rVV10 run on C₄H₁₀N₄Se₂ (P-1), external pressure of 4 GPa finished: theoretical band gap = 2.5 eV
GW (G0W0@r2SCAN) run on PdSiSe3 (C2/m), -2% uniaxial strain along [100] finished: theoretical band gap = 1.9 eV
HSE12 run on CaIn₂Bi₂ (P6₃/mmc) finished: theoretical band gap = 0.0 eV
LDA run on LiAgBa2Te2F2 (P-4m2), on the lattice of LiAgPb2Te2F2 finished: theoretical band gap = 1.8 eV
DD-r2SCANH run on Ca₆W₂N₆O (R-3), external pressure of 9 GPa finished: theoretical band gap = 2.3 eV
HSE12s run on PbMg₂Cl₆ (P-31m), applied [1-100]–[11-20] shear of +2.25% finished: theoretical band gap = 5.2 eV
HSE06 run on InGa2Al3P6 (R3) finished: theoretical band gap = 2.3 eV
PBEsol run on Ba4CaTe5 (R-3m), +1.5% biaxial strain in the (0001) plane finished: theoretical band gap = 1.3 eV
HSE06 run on CoAg₂Cu (P4/mmm) finished: theoretical band gap = 0.0 eV
GW (G0W0@LDA) run on Cd₂ZnS₂Se (P3m1), external pressure of 6 GPa finished: theoretical band gap = 1.2 eV
r2SCAN run on HfTi₂Ga₄ (Immm), external pressure of 8 GPa finished: theoretical band gap = 0.0 eV
PBEsol run on Sn₃Bi₂Se₃Te₃ (C2/m), +2% biaxial strain parallel to (010) finished: theoretical band gap = 0.0 eV
optB88-vdW run on Hf₂Zr₂CN₃ (P3m1), -1.5% biaxial strain parallel to (0001) finished: theoretical band gap = 0.0 eV
HSEsol run on Zn₂SO₄ (P2/c) finished: theoretical band gap = 3.6 eV
r2SCAN run on BaNiO₂ (Cmcm) finished: theoretical band gap = 0.8 eV
HSE12 run on NdCuGa₃ (I4mm) finished: theoretical band gap = 0.0 eV